Q: What does transition-state theory on r2SCAN+rVV10 give for the reaction MoCl5 → MoCl4* + Cl* at a full inhibitor layer of acetylacetone (enol) (bound by Hacac + OH* → C5H7O2* + H2O; 3.3 per nm²), less one molecule per cell, on amorphous HfO2 surface with an OH density of 6.7 nm⁻² (1.19 nm² surface unit cell, gas-phase pressure of 10 Pa) (remark: not checked against measurements; from a constrained structure, not a true saddle; one patch of a glass that a learned potential made; other bonds change too; the inhibitors move aside, over an unknown barrier; the top may be a constrained point on the way into the layer; with estimated vibrations)?
A: The log10(k_rev/s⁻¹) at 400 °C is 3.0.

Q: What does RPBE//r2SCAN+rVV10 give for the reaction Ru(dmbd)(CO)3 → Ru(dmbd)(CO)2* + CO (Ru(dmbd)(CO)3 = tricarbonyl(2,3-dimethylbutadiene)ruthenium) on TiN(111) surface with 1 ML of F at the lattice positions of the next N layer (0.93 nm² supercell) (remark: r2SCAN+rVV10 missed its lab check on barriers; a higher saddle may lie on the way)?
A: The E_TS − E_IS, with the adsorbed state as initial state (IS) is 1.91 eV and the transition-state level, with the zero of energy at the separated reactants is 2.20 eV.

Q: What does r2SCAN+rVV10 give for the reaction O-[C3H9Si]* + Y(MeCp)3 → O-Y(MeCp)2* + [C3H9Si]MeCp (Y(MeCp)3 = tris(methylcyclopentadienyl)yttrium) at a full inhibitor layer of (dimethylamino)trimethylsilane (bound by SiMe3(NMe2) + H* → SiC3H9* + C2H7N; 2.8 per nm²), less one molecule per cell, on amorphous SiO2 with 4.1 OH per nm² (1.45 nm² cell) (remark: not checked against measurements; a higher saddle may lie on the way; from a constrained structure, not a true saddle; one patch of a glass that a learned potential made; the slab has a lower form)?
A: The transition-state level, with the zero of energy at the separated reactants is 2.51 eV and the E_TS − E_IS, with the adsorbed state as initial state (IS) is 3.44 eV.